Relaxed structures from a DFT study of interstitial Zn at the As core of the Frank partial of vacancy type in GaAs (F-43m)

They can include metastable forms and reference structures, such as a clean host or a free molecule. Learned potentials proposed many of the starting structures, and made any amorphous part.

The defect in the dipole's cell (As308Ga308Zn, charge +2), relaxed in r2SCAN:
617
Lattice="21.3215 -21.2769 -1.8854 20.0624 21.2769 1.9412 0 0 16.0337" pbc="T T T"
Ga 23.978 -14.354 0.048
As 24 -11.89 0.042
Ga 26.322 -11.063 0.017
As 26.301 -8.597 0.034
Ga 21.711 -7.767 0.049
As 33.077 -7.406 0.044
Ga 7.861 -6.694 0.041
As 21.713 -5.321 0.048
As 28.492 -5.155 0.047
Ga 24.013 -4.555 0.04
As 7.897 -4.228 0.032
Ga 10.263 -3.712 -0.043
Ga 3.348 -3.002 0.034
As 24.099 -2.12 0.037
Ga 29.527 -1.675 0.047
Ga 26.357 -1.221 0.021
As 37.717 -0.352 0.048
As 19.119 -18.349 0.09
Ga 21.506 -17.589 0.092
As 21.615 -15.128 0.065
Ga 16.961 -14.113 0.074
As 17.017 -11.649 0.066
Ga 19.363 -10.962 0.061
Ga 12.439 -10.435 0.075
As 19.389 -8.511 0.057
As 12.452 -7.981 0.085
Ga 28.508 -7.548 0.057
Ga 14.819 -7.42 0.054
Ga 35.291 -6.232 0.058
As 14.848 -4.984 0.053
Ga 17.193 -4.353 0.059
Ga 30.545 -3.849 0.056
As 35.286 -3.715 0.053
Ga 37.648 -2.845 0.057
As 17.243 -1.929 0.077
Ga 19.559 -1.187 0.06
Ga 12.616 -0.766 0.071
As 3.485 -0.52 0.052
Ga 10.881 3.306 0.38
As 12.647 1.583 0.903
Ga 9.481 7.617 1.792
As 7.423 6.138 1.944
As 14.117 7.687 1.947
As 9.55 10.079 1.88
Ga 11.705 11.394 1.927
Ga 27.486 -14.311 2.029
As 27.502 -11.805 2.036
Ga 29.694 -10.6 2.023
As 29.766 -8.137 2.042
Ga 25.157 -7.781 2.042
As 25.152 -5.327 2.044
As 4.49 -3.884 2.036
Ga 6.873 -3.249 2.048
As 27.712 -1.934 2.046
Ga 22.99 -1.26 2.044
As 34.069 -0.3 2.041
Ga 4.8 0.273 2.024
Ga 31.874 0.994 2.031
As 22.977 1.168 2.039
Ga 25.285 1.95 2.028
Ga 18.511 2.093 2.045
As 4.978 2.781 2.012
Ga 7.385 3.537 2.037
As 32.162 3.472 2.02
Ga 34.549 4.024 2.023
As 25.291 4.354 2.018
As 18.495 4.521 2.02
Ga 27.641 4.913 2.017
Ga 20.8 5.293 2.011
As 34.666 6.507 2.01
As 27.727 7.343 2.003
As 20.841 7.73 1.992
Ga 30.108 7.841 2.006
Ga 23.16 8.461 1.995
Ga 16.366 8.603 1.978
As 30.132 10.295 1.996
As 23.187 10.901 1.981
As 16.328 11.042 1.957
Ga 25.529 11.571 1.987
Ga 18.634 11.866 1.969
As 25.558 14.015 1.976
As 18.646 14.319 1.957
Ga 20.984 15.086 1.967
As 21.042 17.544 1.959
As 22.69 -18.422 2.1
Ga 17.949 -17.498 2.092
As 25.145 -15.166 2.061
As 18.083 -15.021 2.076
Ga 20.446 -14.288 2.072
As 20.501 -11.826 2.063
As 13.56 -11.357 2.068
Ga 22.838 -11.06 2.052
Ga 15.912 -10.736 2.071
As 22.85 -8.601 2.052
As 15.932 -8.285 2.069
As 8.962 -7.604 2.053
Ga 18.278 -7.64 2.063
Ga 11.312 -7.01 2.06
Ga 31.896 -6.75 2.052
As 18.297 -5.201 2.064
As 11.32 -4.523 2.064
Ga 20.611 -4.469 2.054
Ga 27.395 -4.359 2.05
Ga 13.724 -4.158 2.057
As 31.888 -4.248 2.05
Ga 34.061 -2.918 2.051
As 20.683 -2.03 2.054
As 13.697 -1.747 2.065
Ga 16.079 -1.096 2.059
As 7.134 -0.75 2.055
Ga 38.955 0.45 2.052
As 16.232 1.304 2.072
Ga 13.933 5.285 2.11
As 11.515 4.732 2.493
As 12.695 1.524 3.391
As 10.826 6.907 3.673
Ga 12.892 8.297 3.919
As 12.901 10.731 3.928
As 15.156 14.259 3.946
As 17.506 17.596 3.949
As 19.97 20.864 3.948
Ga 26.295 -11.055 4.044
As 26.296 -8.594 4.048
As 12.456 -7.965 4.041
Ga 28.52 -7.578 4.041
As 33.081 -7.451 4.046
As 28.499 -5.179 4.045
Ga 24.009 -4.56 4.05
Ga 30.547 -3.862 4.049
Ga 3.35 -2.989 4.029
Ga 29.528 -1.686 4.02
Ga 19.552 -1.176 4.044
Ga 26.345 -1.218 4.048
As 3.494 -0.503 4.003
Ga 1.161 0.381 3.996
As 30.533 0.501 4.038
Ga 35.363 0.515 4.037
As 26.384 1.158 4.044
Ga 21.846 2.01 4.04
Ga 15.033 2.133 4.001
As 35.627 3.043 4.03
Ga 3.756 3.634 3.995
As 28.733 4.109 4.041
As 21.893 4.443 4.024
Ga 31.125 4.468 4.036
Ga 24.206 5.182 4.035
Ga 17.416 5.352 4.034
As 31.22 6.922 4.015
Ga 33.587 7.462 4.018
As 24.268 7.608 4
As 17.448 7.781 3.995
Ga 26.613 8.253 3.986
Ga 19.748 8.58 4.002
As 26.646 10.685 3.985
As 19.757 11.025 3.979
Ga 29.022 11.215 3.998
Ga 15.146 11.786 3.956
Ga 22.083 11.777 3.985
As 22.119 14.23 3.974
Ga 24.471 14.925 3.984
Ga 17.477 15.129 3.958
Ga 19.875 18.387 3.958
As 19.118 -18.351 4.099
Ga 21.504 -17.594 4.104
As 21.601 -15.132 4.082
Ga 23.955 -14.356 4.071
Ga 16.965 -14.12 4.081
As 23.984 -11.892 4.062
As 17.02 -11.656 4.072
Ga 19.366 -10.965 4.071
Ga 12.447 -10.42 4.057
As 19.389 -8.514 4.067
Ga 21.71 -7.771 4.059
Ga 14.818 -7.394 4.077
Ga 7.864 -6.684 4.061
Ga 35.284 -6.251 4.06
As 21.71 -5.325 4.058
As 14.838 -4.95 4.084
Ga 17.188 -4.339 4.065
As 7.9 -4.214 4.07
As 35.285 -3.729 4.05
Ga 37.644 -2.851 4.063
As 24.091 -2.123 4.052
As 17.235 -1.915 4.051
Ga 12.676 -0.81 4.102
As 37.713 -0.357 4.053
Ga 8.238 0.06 4.146
As 19.54 1.257 4.077
As 8.538 2.57 4.062
As 15.14 4.526 4.057
Ga 10.263 -3.687 4.167
Ga 10.975 3.148 4.26
As 10.339 -1.261 4.803
Ga 28.605 1.821 4.797
Ga 9.544 7.339 5.805
As 9.613 9.889 5.832
As 7.356 6.126 5.906
As 13.991 7.533 5.945
Ga 11.696 11.334 5.93
Ga 27.493 -14.327 6.045
As 27.513 -11.821 6.04
Ga 29.735 -10.673 5.968
As 29.784 -8.19 6.014
Ga 31.896 -6.765 6.04
Ga 27.396 -4.359 6.037
As 31.89 -4.256 6.045
As 4.467 -3.879 6.039
As 27.727 -1.935 6.038
As 34.128 -0.333 6.048
Ga 4.661 0.309 6.028
Ga 31.933 0.872 6.038
As 22.928 1.16 6.043
Ga 25.207 1.913 6.036
As 4.947 2.794 6
As 32.16 3.406 6.028
Ga 7.355 3.577 6.024
Ga 34.535 4.014 6.033
As 25.326 4.338 6.025
Ga 27.663 5.049 6.021
Ga 20.8 5.284 6.034
As 34.667 6.498 6.024
As 27.714 7.443 6.009
As 20.858 7.723 6.002
Ga 30.113 7.861 6.013
Ga 16.254 8.524 5.983
Ga 23.172 8.466 6.005
As 30.142 10.311 6.005
As 23.194 10.904 5.99
As 16.29 10.983 5.963
Ga 25.54 11.556 5.997
Ga 18.602 11.84 5.976
As 25.566 14.007 5.99
As 18.632 14.3 5.964
Ga 20.975 15.08 5.972
As 21.041 17.542 5.962
As 22.696 -18.422 6.113
Ga 17.949 -17.495 6.1
As 25.148 -15.169 6.077
As 18.084 -15.018 6.091
Ga 20.448 -14.288 6.091
As 20.5 -11.825 6.079
As 13.55 -11.336 6.074
Ga 22.835 -11.059 6.071
Ga 15.911 -10.748 6.074
As 22.85 -8.6 6.065
As 15.932 -8.302 6.069
Ga 25.157 -7.781 6.055
As 8.981 -7.61 6.06
Ga 18.274 -7.64 6.07
Ga 11.364 -7.125 6.071
As 25.152 -5.326 6.053
As 18.288 -5.201 6.069
As 11.41 -4.694 6.075
Ga 20.601 -4.47 6.06
Ga 13.738 -4.026 6.084
Ga 6.831 -3.208 6.062
Ga 34.076 -2.94 6.054
As 20.647 -2.033 6.06
As 13.844 -1.57 6.111
Ga 22.96 -1.267 6.051
Ga 16.194 -1.04 6.07
As 6.917 -0.674 6.081
Ga 38.963 0.447 6.058
As 16.033 1.367 6.109
Ga 18.374 2.107 6.065
As 18.494 4.531 6.055
Ga 13.89 5.087 6.063
As 12.112 3.422 6.368
As 10.377 -1.224 7.331
Ga 28.604 1.825 7.27
As 10.707 6.854 7.848
Ga 12.826 8.216 7.94
As 12.883 10.675 7.937
Ga 28.521 -7.575 8.004
As 33.079 -7.431 8.049
As 28.501 -5.176 8.025
As 7.916 -4.211 8.04
Ga 30.546 -3.853 8.037
Ga 10.276 -3.657 7.977
Ga 3.352 -2.984 8.043
Ga 29.525 -1.681 8.041
Ga 26.349 -1.22 8.036
Ga 8.331 0.161 7.952
Ga 1.161 0.382 8.033
As 30.53 0.506 8.036
As 26.385 1.158 8.029
As 19.55 1.253 8.041
Ga 21.852 2.008 8.049
As 8.585 2.785 8.032
As 35.629 3.042 8.037
Ga 3.766 3.631 8.004
As 28.732 4.117 8.009
As 21.902 4.441 8.039
Ga 31.125 4.469 8.015
Ga 24.212 5.181 8.015
As 31.22 6.923 8.015
Ga 33.583 7.477 8.021
As 24.271 7.608 8.012
As 17.44 7.778 7.985
Ga 26.614 8.251 8.032
Ga 19.741 8.578 7.993
As 26.646 10.682 8.011
As 19.755 11.022 7.98
Ga 29.02 11.214 8.008
Ga 15.122 11.768 7.957
Ga 22.082 11.776 7.989
As 22.115 14.229 7.979
As 15.149 14.25 7.953
Ga 24.465 14.929 7.985
Ga 17.472 15.125 7.964
As 17.507 17.595 7.956
Ga 19.88 18.39 7.964
As 19.995 20.868 7.955
As 19.121 -18.345 8.107
Ga 21.508 -17.588 8.112
As 21.62 -15.127 8.099
Ga 23.986 -14.356 8.097
Ga 16.963 -14.113 8.092
As 24 -11.892 8.076
As 17.018 -11.649 8.083
Ga 26.322 -11.071 8.061
Ga 19.363 -10.961 8.08
Ga 12.44 -10.431 8.09
As 26.305 -8.605 8.056
As 19.388 -8.509 8.075
As 12.454 -7.975 8.099
Ga 21.709 -7.766 8.068
Ga 14.819 -7.411 8.065
Ga 7.87 -6.681 8.055
Ga 35.288 -6.243 8.069
As 21.708 -5.319 8.065
As 14.846 -4.975 8.058
Ga 24.008 -4.554 8.055
Ga 17.188 -4.337 8.074
As 35.285 -3.724 8.066
Ga 37.646 -2.849 8.071
As 24.091 -2.118 8.051
As 17.231 -1.913 8.093
Ga 19.548 -1.18 8.077
Ga 12.691 -0.622 8.09
As 3.494 -0.498 8.054
As 37.715 -0.355 8.065
Ga 35.366 0.516 8.058
Ga 10.699 4.337 8.122
As 15.113 4.517 8.097
Ga 17.388 5.35 8.069
Ga 14.942 2.112 8.217
As 12.589 1.712 8.872
Ga 9.448 7.526 9.813
Ga 29.663 -10.557 9.936
As 7.37 6.128 9.94
As 9.58 9.998 9.889
Ga 11.713 11.364 9.934
As 29.746 -8.096 10.02
Ga 31.89 -6.721 10.034
Ga 27.404 -4.371 10.037
As 31.88 -4.223 10.044
As 4.5 -3.872 10.043
Ga 6.886 -3.222 10.039
As 27.718 -1.943 10.04
As 7.161 -0.711 10.018
Ga 4.808 0.276 10.032
Ga 31.873 0.995 10.044
Ga 25.284 1.948 10.046
As 4.965 2.78 10.021
Ga 7.361 3.547 10.015
As 32.162 3.472 10.035
Ga 34.55 4.024 10.038
As 25.29 4.353 10.037
Ga 27.641 4.912 10.034
Ga 20.806 5.295 10.045
As 34.667 6.507 10.027
As 27.729 7.343 10.02
As 14.077 7.66 9.952
As 20.846 7.731 10.005
Ga 30.11 7.84 10.022
Ga 23.163 8.466 10.011
Ga 16.332 8.593 9.98
As 30.134 10.294 10.013
As 23.192 10.907 9.997
As 16.317 11.032 9.964
Ga 25.534 11.578 10.002
Ga 18.626 11.863 9.979
As 25.567 14.024 9.99
As 18.644 14.317 9.97
Ga 20.984 15.09 9.981
As 21.045 17.549 9.973
As 22.697 -18.423 10.12
Ga 17.951 -17.495 10.11
As 25.191 -15.175 10.111
As 18.084 -15.019 10.097
Ga 27.569 -14.361 10.083
Ga 20.447 -14.287 10.097
As 20.501 -11.824 10.084
As 27.528 -11.833 10.082
As 13.56 -11.356 10.082
Ga 22.837 -11.056 10.077
Ga 15.911 -10.733 10.085
As 22.853 -8.598 10.07
As 15.93 -8.281 10.082
Ga 25.161 -7.777 10.057
As 8.964 -7.604 10.065
Ga 18.275 -7.635 10.078
Ga 11.312 -7.004 10.072
As 25.155 -5.325 10.056
As 18.293 -5.195 10.078
As 11.325 -4.519 10.073
Ga 20.608 -4.464 10.071
Ga 13.731 -4.153 10.067
Ga 34.061 -2.906 10.057
As 20.678 -2.026 10.071
As 13.699 -1.756 10.065
Ga 22.986 -1.258 10.06
Ga 16.071 -1.087 10.09
As 34.07 -0.294 10.055
Ga 38.959 0.455 10.064
As 22.975 1.17 10.055
As 16.245 1.311 10.094
Ga 18.515 2.09 10.069
As 18.507 4.52 10.065
Ga 13.991 5.259 10.11
As 11.589 4.688 10.489
As 12.773 1.418 11.392
As 10.87 6.797 11.662
Ga 12.897 8.307 11.939
As 30.948 -10.809 11.971
Ga 28.51 -7.552 12.041
As 28.495 -5.159 12.049
Ga 3.348 -3.001 12.037
Ga 29.53 -1.681 12.031
As 3.489 -0.521 12.001
Ga 1.163 0.381 12.008
Ga 15.043 2.114 12.031
As 8.533 2.501 12.026
As 35.629 3.047 12.047
Ga 3.769 3.62 12.018
As 31.22 6.922 12.032
Ga 33.586 7.462 12.033
As 24.27 7.608 12.016
As 17.442 7.778 11.995
Ga 26.613 8.254 12.001
Ga 19.744 8.578 12.008
As 26.646 10.686 12
As 12.9 10.753 11.958
As 19.755 11.025 11.989
Ga 29.022 11.215 12.013
Ga 15.152 11.791 11.963
Ga 22.083 11.779 11.997
As 22.122 14.234 11.987
As 15.16 14.269 11.962
Ga 24.477 14.934 11.995
Ga 17.481 15.132 11.97
As 17.508 17.6 11.964
Ga 19.876 18.389 11.971
As 19.971 20.866 11.963
As 19.124 -18.346 12.119
Ga 21.513 -17.594 12.124
As 21.614 -15.13 12.102
Ga 23.974 -14.357 12.095
Ga 16.96 -14.117 12.097
As 23.994 -11.892 12.081
As 17.016 -11.653 12.088
Ga 26.308 -11.054 12.07
Ga 19.362 -10.962 12.086
Ga 12.446 -10.423 12.071
As 26.299 -8.593 12.064
As 19.389 -8.511 12.081
As 12.456 -7.97 12.052
Ga 21.711 -7.766 12.074
Ga 14.818 -7.399 12.093
As 33.11 -7.269 12.061
Ga 7.858 -6.689 12.069
Ga 35.329 -6.171 12.073
As 21.714 -5.321 12.072
As 14.839 -4.959 12.097
Ga 24.015 -4.556 12.063
Ga 17.188 -4.343 12.085
As 7.894 -4.22 12.066
Ga 30.549 -3.854 12.056
As 35.299 -3.676 12.066
Ga 37.659 -2.826 12.079
As 24.099 -2.121 12.065
As 17.234 -1.919 12.074
Ga 19.552 -1.18 12.067
Ga 26.359 -1.227 12.059
Ga 12.683 -0.87 12.129
As 37.722 -0.34 12.069
Ga 8.224 0.011 12.144
As 30.534 0.506 12.054
Ga 35.367 0.521 12.052
As 26.389 1.151 12.058
As 19.548 1.252 12.099
Ga 21.852 2.008 12.062
Ga 11.007 2.925 12.117
As 28.735 4.11 12.056
As 21.9 4.441 12.051
As 15.104 4.511 12.114
Ga 31.125 4.468 12.052
Ga 24.212 5.181 12.057
Ga 17.394 5.346 12.069
Ga 10.26 -3.71 12.178
As 10.333 -1.292 12.818
Ga 28.606 1.824 12.814
Ga 9.945 5.934 13.834
Ga 11.798 11.594 13.943
As 27.556 -11.825 14.04
Ga 29.693 -10.495 14.048
Ga 4.629 0.249 14.044
As 4.931 2.714 14.023
Ga 7.337 3.406 14.028
As 32.16 3.408 14.045
As 25.333 4.334 14.042
Ga 27.667 5.05 14.038
As 7.444 5.898 13.957
As 34.664 6.499 14.041
As 27.713 7.444 14.026
As 14.031 7.611 13.968
As 20.853 7.722 14.013
Ga 30.112 7.861 14.03
Ga 23.169 8.464 14.018
Ga 16.303 8.562 13.989
As 30.14 10.311 14.021
As 23.189 10.902 14.004
As 16.304 11.014 13.979
Ga 25.536 11.553 14.011
Ga 18.616 11.851 13.99
As 25.56 14.004 14.004
As 18.637 14.309 13.98
Ga 20.978 15.081 13.987
As 21.04 17.541 13.977
As 22.708 -18.422 14.133
Ga 17.948 -17.494 14.118
As 25.2 -15.172 14.08
As 18.08 -15.017 14.104
Ga 27.584 -14.365 14.073
Ga 20.443 -14.286 14.1
As 20.498 -11.823 14.09
As 13.548 -11.336 14.091
Ga 22.833 -11.054 14.081
Ga 15.909 -10.748 14.092
As 22.852 -8.595 14.078
As 15.932 -8.303 14.087
As 29.741 -8.049 14.071
Ga 25.159 -7.771 14.069
As 8.974 -7.613 14.074
Ga 18.275 -7.644 14.086
Ga 11.36 -7.146 14.085
Ga 31.892 -6.701 14.083
As 25.156 -5.32 14.068
As 18.292 -5.207 14.085
As 11.408 -4.72 14.086
Ga 20.606 -4.474 14.078
Ga 27.405 -4.364 14.064
As 31.877 -4.205 14.077
Ga 13.74 -4.063 14.106
As 4.451 -3.898 14.055
Ga 6.817 -3.253 14.067
Ga 34.077 -2.918 14.078
As 20.656 -2.038 14.077
As 27.741 -1.939 14.061
As 13.843 -1.61 14.14
Ga 22.97 -1.271 14.068
Ga 16.194 -1.063 14.099
As 6.885 -0.737 14.07
As 34.132 -0.321 14.067
Ga 38.97 0.454 14.078
Ga 31.933 0.875 14.055
As 22.935 1.156 14.062
As 16.044 1.346 14.128
Ga 25.214 1.908 14.053
Ga 18.387 2.1 14.088
Ga 34.535 4.015 14.05
As 18.483 4.526 14.079
Ga 13.844 5.189 14.08
Ga 20.795 5.283 14.055
As 11.55 4.113 14.18
Zn 10.369 8.433 14.488
As 10.319 -1.285 15.342
Ga 28.606 1.828 15.287
Ga 8.23 0.022 15.996
As 26.39 1.156 16.049
Ga 3.786 3.622 16.023
As 28.734 4.119 16.026
Ga 31.126 4.469 16.034
Ga 24.216 5.18 16.028
As 31.219 6.924 16.033
Ga 33.581 7.477 16.038
As 24.267 7.606 16.027
As 17.441 7.778 16.001
Ga 26.611 8.249 16.048
Ga 12.954 8.388 15.977
Ga 19.745 8.571 16.009
As 26.641 10.679 16.027
As 12.923 10.816 15.952
As 19.751 11.018 15.997
Ga 29.015 11.211 16.024
Ga 15.172 11.827 15.983
Ga 22.077 11.769 16.006
As 22.107 14.22 15.996
As 15.168 14.297 15.97
Ga 24.455 14.914 16.002
Ga 17.49 15.147 15.983
As 17.517 17.612 15.973
Ga 19.888 18.396 15.982
As 20.001 20.872 15.972
Ga 1.162 0.381 16.053
As 30.532 0.51 16.055
Ga 35.367 0.518 16.08
As 19.555 1.245 16.061
Ga 21.857 2.005 16.067
As 8.509 2.541 16.092
As 35.628 3.043 16.055
As 21.907 4.438 16.051
As 15.019 4.534 16.103
Ga 17.341 5.348 16.068
As 10.978 6.844 16.053
Ga 14.993 2.141 16.214
